Calculated properties

At the MACE-MPA-0 (machine-learned potential) level, ZrPd2Si3 (I4/mmm) shows a formation energy from the elements of -0.61 eV per atom.
According to r2SCAN meta-GGA, Pt<sub>2</sub>PdFe<sub>9</sub> (No. 123) has a total magnetic moment per atom of 2.26 Bohr magnetons per atom.
At the CHGNet 0.3.0 (machine-learned potential) level, 3R-InAgO<sub>2</sub> (under +2.25% shear between [1-100] and [11-20]) shows a strain energy of 0.753 meV per atom and a shear stress component of 0.712 GPa.
According to CAM-B3LYP, Ag<sub>2</sub>InGaS<sub>4</sub> (No. 121) has a calculated energy gap of 4.17 eV.
At the DFT (PBEsol) level, Gd2Zn2In (P4/mbm) shows a polycrystalline transverse sound velocity of 2.059 km/s and a Debye temperature (elastic) of 242.6 K.
Measurements on Cr2N (P-31m) find a band gap of 0 eV (metallic, no gap). According to vdW-DF-cx, β-dichromium nitride (No. 162) has a calculated energy gap of 0.00 eV.
According to PET-OMat-S (machine-learned potential), Sn<sub>3</sub>Ge<sub>2</sub>Pb<sub>7</sub> (No. 156) has a formation energy from the elements of 0.22 eV per atom.
According to DD-PBE0, perovskite yttrium scandate ([100] axis strained uniaxially by +0.5%) has a lowest photon energy hν with α ≥ 10 μm⁻¹ of 6.942 eV, an optical reflectivity at a wavelength of 589 nm of 10.87 %, a refractive index n (λ = 589 nm) of 1.984, an absorption index k at 589 nm of 0.000, a refractive index n (λ = 193 nm) of 2.497 and an absorption index k at 193 nm of 0.000.
At the r²SCAN+rVV10 level, Mg<sub>2</sub>Ge<sub>5</sub>ZnO<sub>8</sub> (No. 99) (at 1 GPa) shows a relative change in volume ΔV/V<sub>0</sub> of -2.558 %.
According to DFT-LDA, Sc<sub>3</sub>Sn (No. 221) has a bulk modulus K of 76 GPa.
According to Stillinger-Weber (force field), Cd2Zn4S5Se (P3m1) (remark: without LO-TO splitting) has a highest-frequency Γ mode without LO–TO splitting of 455 cm^-1.
According to DFT (PBEsol), NbCo<sub>2</sub>NiSi<sub>5</sub> (No. 156) has a cell volume per atom of 13.4 Å3/atom.